Calculated properties

TiTaMoAl in P4mm, tetragonal by PET-MAD-S 1.6 (machine-learned potential) → elastic constant C44 70.17 GPa, Poisson's ratio (Hill average) 0.304, longitudinal speed of sound in a polycrystal 5.234 km/s, transverse speed of sound in a polycrystal 2.777 km/s, elastic Debye temperature 363.9 K
Hf2Nb2WC5 in R3m, rhombohedral, Ge(C) defect (next to 6 Hf), site fraction 1/20 by r2SCAN meta-GGA → density of states within about 0.4 eV of the Fermi level 0.275 states/eV per atom
NiTe in R3m, rhombohedral by HSE12s+SOC → density of states within about 0.2 eV of the Fermi level 0.492 states/eV per atom, mean Fermi velocity 6.535 10⁵ m/s
KTcO3 in P21/m by HISS → computed smallest direct gap 3.455 eV, hole mass (harmonic mean over directions) 4.850 m_e
In3Al3N5P in Cm, monoclinic, Ge(Al) defect (site 2 of 3), site fraction 1/9 by BEEF-vdW (remark: doubtful) → net spin moment of the cell 0.333 μB, largest spin moment on one atom 0.093 μB
Cs5AuBr4 in I4/mmm, tetragonal, (110) surface, d_slab = 14.4 Å by HSE06 hybrid DFT → surface energy 0.08 J/m2
Hf2TiNi4Ge4 in Immm, orthorhombic by HSE06 hybrid DFT → density of states within about 0.4 eV of the Fermi level 0.264 states/eV per atom
Sc6Ga2O in Fm-3m, cubic, neutral N(i) defect, 36-atom host supercell by DFT (PBEsol) → density of states within about 0.4 eV of the Fermi level 0.849 states/eV per atom
Sc5Cu4Al in P4/mmm, tetragonal by BEEF-vdW → density of states within about 0.2 eV of the Fermi level 0.711 states/eV per atom
Ni2HfGe2 in P4/nmm, (100) surface, 5.6 Å film by SevenNet-0 (machine-learned potential) → surface energy 1.22 J/m2
monoclinic Ga2S3 in Cc, monoclinic, Sb(Ga) defect (site 1 of 2), site fraction 1/24 by HISS → computed widest gap near the Fermi level 2.953 eV, computed gap between filled and empty levels 2.953 eV; vs experiment: undoped Ga2S3 (α, monoclinic, Cc): optical gap = 3.44 eV
Co3Sn2Se2 in R-3m, rhombohedral, I(Se) defect, site fraction 1/8 by PBEsol+DMFT → largest lasting moment of a d shell in the paramagnet 0.434 μB, largest instantaneous moment of a d shell 1.416 μB
UN2 in Fm-3m, O substituting for N, 1 in 32 by r2SCAN meta-GGA → largest spin moment on one atom 0.098 μB
Co2AuCuSn4 in P-3m1, trigonal, (11-20) surface, d_slab = 10.1 Å by DFT (PBEsol) → work function 4.58 eV
Sr4Al2InPbBi8 in Pmm2, orthorhombic by MACE-MPA-0 (machine-learned potential) (remark: doubtful: the cell and its end members may not have kept one structure) → energy of mixing from Sr2AlInBi4 and Sr2AlPbBi4 in the Pmma structure -0.401 meV/atom
Ga2AlBAs4 in Cm, monoclinic, (010) surface, d_slab = 3.8 Å by HSE06 hybrid DFT → ionization energy 5.84 eV
YAu4Ag2 in I4/mmm, tetragonal by DFT (PBEsol) → density of states within about 0.4 eV of the Fermi level 0.470 states/eV per atom
CrTi2ZrN4 in R3m, (11-20) surface, 7.6 Å film by DFT (PBEsol) → net magnetic moment 0.29 μB/atom
Mn2Ge in P63/mmc, (10-10) surface, 14.2 Å film by HSE06 hybrid DFT (remark: doubtful) → work function 4.14 eV
HfTaSnSe6 in Cm, monoclinic by HSE06+D3(BJ) (remark: doubtful: it includes the strain energy of another functional's geometry) → formation energy -0.90 eV/atom
Ca2VIr3 in P63/mmc, Mo substituting for V, 1 in 6 by r2SCAN meta-GGA → substitution energy 0.53 eV
PbBi2S4 in R-3m, rhombohedral, neutral Bi(i) defect, vs. pure elements, 28 atoms/cell by optB86b-vdW (remark: doubtful: it includes the strain energy of another functional's geometry) → formation energy 2.33 eV
BaRu2O8 in C2/m, monoclinic by DFT (PBEsol) → volume 16.2 Å³/atom
GaSiO3 in P-31m, trigonal, (11-20) surface, d_slab = 9.4 Å by r2SCAN meta-GGA → ionization energy 7.70 eV